Within r²SCAN+SOC, the perovskite RbCuF₃ (100) surface (No. 140) (film thickness 8.8 Å) is found to have a work function φ of 6.03 eV.
A (110)-oriented slab of Mg₃La₄Sc (roughly 11 angstroms thick) was studied in DFT (PBEsol), where its work function φ equals 3.02 eV.
Within DFT (PBEsol), the SrScIn (100) surface (No. 129) (film thickness 9.8 Å) (remark: doubtful) is found to have a work function φ of 3.11 eV.
the Zr₂IrP (010) surface (No. 11) (film thickness 3.8 Å) was studied in DFT (r2SCAN), where its work function φ equals 3.63 eV.
Within v2-sregTM, a 2D slab of TaMn₂S₆ (No. 12) (1 layer thick) is found to have a work function φ of 5.43 eV.
A (112̄0)-oriented slab of LaY₄Al₂ (≈8-Å-thick layer with the outermost Al substituted by In, indices in the ordered crystal's lattice basis) was studied in DFT (PBEsol), where its work function φ equals 3.43 eV.
the PtCu₄Ga (112̄0) surface (No. 164) (film thickness 8.3 Å) was studied in DFT (r2SCAN), where its work function φ equals 4.89 eV.
Within DFT (r2SCAN), the (110) surface of Y4AgAl3 (P4/mmm) (10.0 Å film) is found to have a work function φ of 3.33 eV.
Within hybrid DFT (HSE06), the (001) surface of YScPd (Pnma) (12.5 Å film) is found to have a work function φ of 2.79 eV.
Within hybrid DFT (HSE06), the Gd₂AgZn (110) surface (No. 123) (film thickness 5.1 Å) is found to have a work function φ of 3.30 eV.
the Hf₄C₂AsS (112̄0) surface (No. 187) (film thickness 8.4 Å) was studied in hybrid DFT (HSE06), where its work function φ equals 3.58 eV.
the Ru₄NiSi₅ (100) surface (No. 12) (film thickness 11.7 Å) was studied in DFT (PBEsol), where its work function φ equals 4.86 eV.